Ga3Ni2Ca3 [P-1, no. 2], neutral Ga-on-Ni antisite defect, 32-atom host supercell, chemical potentials taken from the elemental phases by HSE06 (remark: doubtful: it includes the strain energy of another functional's geometry) -> formation energy 0.19 eV
WNbS4 [R3m, no. 160], neutral Nb-on-W antisite defect (site 1 of 2), 36-atom host supercell, chemical potentials taken from the elemental phases by vdW-DF3-opt2 (remark: doubtful: it includes the strain energy of another functional's geometry) -> formation energy -0.82 eV
K2NaInP2 [C2/c], neutral H interstitial, 24-atom cell, from the pure elements by LDA (remark: doubtful: it includes the strain energy of another functional's geometry) -> formation energy 0.78 eV
Ru6ScP4 [P-6m2, no. 187], neutral interstitial H atom, 33-atom host supercell, chemical potentials taken from the elemental phases by HSE06 (remark: doubtful: it includes the strain energy of another functional's geometry) -> formation energy 0.34 eV
Sn3PtS7Te [R3m], neutral Sn vacancy, 24-atom cell, from the pure elements by BLYP (remark: doubtful: it includes the strain energy of another functional's geometry) -> formation energy 1.15 eV
Co5Ti3B2 [P4/mbm, no. 127], neutral interstitial C atom, 40-atom host supercell, chemical potentials taken from the elemental phases by HSE06 (remark: doubtful: it includes the strain energy of another functional's geometry) -> formation energy 0.71 eV
Ta5Ru6Ni [Immm], neutral Ru vacancy (next to 1 Ni, 5 Ru and 7 Ta), 24-atom cell, from the pure elements by SOGGA (remark: doubtful: it includes the strain energy of another functional's geometry) -> formation energy 2.21 eV
Sn2CaS5 [Pmmn, no. 59], neutral Ca vacancy, 32-atom host supercell, chemical potentials taken from the elemental phases by PBEsol+D3(BJ) (remark: doubtful: it includes the strain energy of another functional's geometry) -> formation energy 6.96 eV
ordered Ba0.5Ca0.5Pd5 [Pmmm, no. 47], neutral Pd vacancy (site 4 of 5), 24-atom host supercell, chemical potentials taken from the elemental phases by r2SCAN -> formation energy 0.85 eV
Mg3Y2Si3N8 [Pm], neutral Y interstitial, 32-atom cell, from the pure elements by WC (remark: doubtful: it includes the strain energy of another functional's geometry) -> formation energy 2.52 eV
AlBP2 [Pmn21, no. 31], neutral Al vacancy, 32-atom host supercell, chemical potentials taken from the elemental phases by PBEsol -> formation energy 2.41 eV
Ga9Cu2Ca3 [C2/m, no. 12], neutral Ga vacancy (6-fold site), 28-atom host supercell, chemical potentials taken from the elemental phases by PET-OMAD-S (machine-learned potential) -> formation energy 1.16 eV